Calculated properties

PET-OMAD-S (machine-learned potential) run on ordered LiI0.5Cl0.5 (space group P4/mmm) (remark: doubtful: the cell and its end members may not have kept one structure) finished: formation energy referenced to the Fm-3m phases of LiCl and LiI = 78.62 meV per atom